Crystal & Space group & Functional & Remark & Result & lab value \\
\hline
RhPtGe$_2$ & #11 & r2SCAN & - & elastic tensor component C$_{46}$ -3.9 GPa & - \\
V$_2$Mo$_4$Ge$_3$C$_3$ & #15 & r2SCAN & - & ρλ figure of merit along the worst transport axis 18.1 ×10⁻¹⁶ Ω m² & - \\
stannite Cu$_2$ZnSiTe$_4$ & #121 & r²SCAN+rVV10 & - & elastic tensor component C$_{11}$ 83.5 GPa; elastic tensor component C$_{12}$ 47.3 GPa; elastic tensor component C$_{13}$ 48.4 GPa; elastic tensor component C$_{33}$ 83.3 GPa; elastic tensor component C$_{44}$ 38.3 GPa; elastic tensor component C$_{66}$ 37.2 GPa & - \\
Mn5Si3-type Zr5Si3 & P63/mcm & r2SCAN & metallic, and in good metals electrons carry most of the heat & electronic thermal conductivity LσT at 300 K (Wiedemann–Franz) 19 W m⁻¹ K⁻¹; K/G 1.51; longitudinal acoustic velocity 6.57 km s⁻¹; transverse elastic wave velocity v$_t$ 3.90 km s⁻¹; mean sound velocity v$_m$ 4.32 km s⁻¹; Debye characteristic temperature 479 K; minimum lattice thermal conductivity 1.1 W m⁻¹ K⁻¹ & Debye temperature = 434 K (calorimetric, low-temperature specific heat) \\
rhombohedral lanthanum aluminum oxide & - & r2SCAN & - & VB1–VB2 splitting 0.01 eV & - \\
TmOsB$_2$ & #62 & r2SCAN & - & L* (CIELAB colour) 74; CIELAB a* 0.00; CIELAB yellow-blue coordinate b* 2; chroma C* 2 & - \\
C26H38N6S2 & P-1 & r²SCAN+rVV10 & - & enthalpy of formation -0.09 eV/atom & - \\
Hf$_4$CuGa$_3$ & #25 & r2SCAN & - & occupation n_4p per Ga atom 2.5; band center ε_4p − E$_F$ of occupied Ga states -2.70 eV & - \\
TiV$_6$Al$_2$ & #12 & r2SCAN & - & ρλ figure of merit along the worst transport axis 47.3 ×10⁻¹⁶ Ω m² & - \\
CsLi2(OH)3 & P21/m & r2SCAN & - & shear modulus 15.6 GPa; Young's modulus 39.3 GPa; Poisson ratio 0.26; crystallographic density D$_x$ 3.22 g/cm³; bulk modulus 25.6 GPa; elastic anisotropy (universal index) 1.3 & - \\
K$_4$SnSiSe$_6$ & #1 & r²SCAN+rVV10 & - & m$_e$* 1.50 m_e & - \\
LaCu$_3$Te$_3$ & #148 & HSE06 & - & theoretical E$_{gap}$ 1.17 eV & - \\
chlorine monofluoride (ClF) & #14 & r²SCAN+rVV10 shifted to the HSE06 gap & - & refractive index in the long-wavelength limit 1.84; electronic dielectric constant 3.39; refractive index at 589 nm 1.90; long-wavelength refractive-index anisotropy 0.575; Δn at 589 nm 0.640; Abbe value 21 & - \\
Ba2Au4ZnSn3 & P-4m2 & r2SCAN & - & PDOS(E$_F$) of barium 5d orbitals per eV per atom of Ba 0.56; PDOS(E$_F$) of gold 5d orbitals per eV per atom of Au 0.096; PDOS(E$_F$) of zinc 3d orbitals per eV per atom of Zn 0.004; PDOS(E$_F$) of tin 5s orbitals per eV per atom of Sn 0.042; PDOS(E$_F$) of tin 5p orbitals per eV per atom of Sn 0.54 & - \\
BaGeSiS4 & P21/m & r²SCAN+rVV10 & - & elastic tensor component C$_{11}$ 52.2 GPa; elastic tensor component C$_{12}$ 8.2 GPa; elastic tensor component C$_{13}$ 21.8 GPa; elastic tensor component C$_{22}$ 101 GPa; elastic tensor component C$_{23}$ 14.1 GPa; elastic tensor component C$_{33}$ 50.3 GPa & - \\
C$_{15}$H$_{10}$BrClO & #2 & r²SCAN+rVV10 & - & electron DOS mass m$_{de}$ 5.4 m_e; conduction-band effective DOS at 300 K 3.2e+20 per cm³; energy offset of the second conduction band from the first 0.44 eV; hole effective mass m$_h$* 8.3 m_e; m$_h$* (DOS) 5.1 m_e; VB effective density of states at 300 K 2.9e+20 per cm³ & - \\
Co$_2$Zn & #139 & r2SCAN & - & σ$_{abs}$/V for a small spherical nanoparticle in water at λ = 400–700 nm 21 μm²/μm³; σ$_{abs}$/V for a small spherical nanoparticle in water at λ = 700–1350 nm 5.1 μm²/μm³ & - \\
Hg2P2Se6 & C2/c & r²SCAN+rVV10 & - & m$_e$* (4° from [100]) 0.27 m_e; electron mass parallel to the b-axis 0.52 m_e; electron mass 4° off the ab-plane normal 0.55 m_e & - \\
Mg2Si & P4/nmm & r2SCAN & - & shear modulus 33.0 GPa; Young's modulus 82.8 GPa; Poisson ratio 0.26; crystallographic density D$_x$ 2.13 g/cm³; bulk modulus 55.9 GPa; elastic anisotropy (universal index) 0.49 & Mg2Si (Fm-3m): shear modulus = 47.6 GPa (Voigt average from measured stiffnesses), Poisson's ratio = 0.18, density = 2 g/cm³ (300 K, X-ray), bulk modulus = 55 GPa; Mg2Si (antifluorite, Fm-3m): Young's modulus = 120 GPa \\
Hf$_2$IrZn & #123 & r2SCAN & - & ⟨V$_{Bader}$⟩(Hf) 14.1 Å³; ⟨V$_{Bader}$⟩(Ir) 23.6 Å³; ⟨V$_{Bader}$⟩(Zn) 18.4 Å³ & - \\
Rh$_3$PtGa$_2$ & #10 & r2SCAN & - & mean atomic volume 14.0 Å3/atom & - \\
stannous bromide (SnBr$_2$) & #176 & r²SCAN+rVV10 & - & band gap pressure coefficient -88.5 meV/GPa; theoretical band gap volume deformation potential 1.27 eV; theoretical a$_V$ (lowest direct gap) 1.27 eV; bulk modulus 14.4 GPa & - \\
Ag7CoF12 & P-1 & r²SCAN+U & - & K/G 4.38; longitudinal acoustic velocity 3.37 km s⁻¹; transverse elastic wave velocity v$_t$ 1.41 km s⁻¹; mean sound velocity v$_m$ 1.60 km s⁻¹; Debye characteristic temperature 198 K; minimum lattice thermal conductivity 0.60 W m⁻¹ K⁻¹ & - \\
BaPt$_2$Zn$_5$ & #71 & r2SCAN & - & enthalpy of formation -0.49 eV/atom & - \\
Hf$_4$GeSiC$_2$ & #187 & r2SCAN & - & band center ε_3p − E$_F$ of occupied Si states -3.00 eV; occupation n_2p per C atom 3.3; band center ε_2p − E$_F$ of occupied C states -3.68 eV & - \\
TlAgMoO$_4$ & #11 & r2SCAN & - & m$_h$ at 3° to the (100) plane normal 0.90 m_e; hole eff. mass (b direction) 2.3 m_e; m$_h$ at 3° to [001] 3.0 m_e & - \\
Sc$_6$BiAs$_2$S$_3$ & #12 & r2SCAN & - & mean atomic volume 20.1 Å3/atom & - \\
C$_{15}$H$_{15}$NO$_2$ & #2 & r²SCAN+rVV10 & - & theoretical E$_{gap}$ 1.71 eV & - \\
Sr$_{10}$RhRu$_4$O$_{20}$ & #87 & r2SCAN & - & ⟨V$_{Bader}$⟩(Sr) 16.4 Å³; ⟨V$_{Bader}$⟩(Rh) 10.8 Å³; ⟨V$_{Bader}$⟩(Ru) 10.0 Å³; ⟨V$_{Bader}$⟩(O) 13.3 Å³ & - \\
TaRh$_2$ & #12 & r2SCAN & - & mean atomic volume 15.0 Å3/atom & - \\
Mn$_5$(TeO$_3$)$_4$Cl$_2$ & #14 & r²SCAN+U+rVV10 & - & intralayer hole effective mass 8.0 m_e; m$_h$* (DOS) 6.1 m_e; VB effective density of states at 300 K 3.8e+20 per cm³; ΔE to next VB (same spin) 0.00 eV; energy separation between the spin-up and spin-down valence-band maxima 0.32 eV & - \\
HfTi$_5$ & #189 & r2SCAN & - & avg. Im ε$_{inter}$ for λ from 800 to 2500 nm 40 & - \\